DFT results

When As substituting for N (next to 6 Ta) in Ta2WMoN4 (space group P3m1) (1 in 16) is calculated with r²SCAN, the lattice constant a is 2.933 angstrom, the unit-cell edge length c is 11.71 angstrom, the mean distance between the dopant and its 6 nearest neighbours is 2.403 angstrom and the relative change in mean atomic volume is 4.439 %.
When vanadium replacing Nb in 2H-NbSe2 (1 out of 8) is calculated with rVV10, the lattice constant a is 3.500 angstrom, the unit-cell edge length c is 12.97 angstrom, the mean distance between the dopant and its 6 nearest neighbours is 2.582 angstrom and the relative change in mean atomic volume is -0.405 %.
When vanadium replacing Sn in rhombohedral CdSnO3 (1 out of 8) is calculated with r²SCAN, the lattice constant a is 5.445 angstrom, the unit-cell edge length c is 14.99 angstrom, the mean distance between the dopant and its 6 nearest neighbours is 1.964 angstrom and the relative change in mean atomic volume is -1.336 %.
When 2H-MoS2 (space group P63/mmc) is calculated with r²SCAN+D3(BJ), the lattice constant a is 3.169 angstrom and the unit-cell edge length c is 12.35 angstrom. Experiment gives it a = 3.15, c = 12.32 Å (hexagonal, 298 K).
We ran GGA-PBEsol on Pb replacing Tl in TlSn2Br5 (space group Fmmm, no. 69) (1 out of 4) and found that its lattice constant a is 11.48 angstrom, its lattice constant b is 11.45 angstrom, its unit-cell edge length c is 14.32 angstrom, its mean distance between the dopant and its 10 nearest neighbours is 3.352 angstrom and its relative change in mean atomic volume is -0.644 %.
When tetragonal SrSnO3 (space group I4/mcm, no. 140) is calculated with HSE, the lattice constant a is 5.676 angstrom, the unit-cell edge length c is 8.217 angstrom, the density is 6.382 g/cm^3, the mean nearest-neighbour distance is 2.160 angstrom and the mean interatomic distance between strontium and its 8 nearest neighbouring atoms is 2.718 angstrom. When SrSnO3 (orthorhombic, Pnma) is measured, the density is 6.56 g/cm³ (powder, X-ray density).
We ran GGA-PBEsol on In4Ga4P7As (space group P1) and found that its lattice constant a is 4.020 angstrom, its lattice constant b is 6.982 angstrom and its unit-cell edge length c is 13.92 angstrom.
When TaFeB (space group P31m, no. 157) is calculated with GGA-PBEsol, the lattice constant a is 5.913 angstrom and the unit-cell edge length c is 3.172 angstrom.